DFT results

Task: estimate the r2SCAN+rVV10 result for C₉H₇NO₄Zn (space group C2/c, No. 15).
Answer: distance between the nearest hydrogen and carbon atoms 1.08 Å, distance between the nearest carbon and oxygen atoms 1.25 Å, distance between the nearest nitrogen and carbon atoms 1.35 Å, shortest C–C bond length 1.39 Å and distance between the nearest zinc and oxygen atoms 1.97 Å

Task: estimate the r2SCAN result for HfTiZnAl (space group P4mm, No. 99).
Answer: distance between the nearest titanium and zinc atoms 2.79 Å, distance between the nearest titanium and aluminum atoms 2.85 Å and distance between the nearest hafnium and zinc atoms 2.90 Å

Q: What does r2SCAN give for Li2MgIr (space group P-43m)?
A: The shortest Li–Li bond length is 2.46 Å, the distance between the nearest lithium and iridium atoms is 2.64 Å and the distance between the nearest magnesium and iridium atoms is 2.67 Å.

Q: What does r2SCAN+rVV10 give for Fr₂ScBr₅ (space group P4/mmm, No. 123)?
A: The distance between the nearest scandium and bromine atoms is 2.63 Å and the distance between the nearest francium and bromine atoms is 3.83 Å.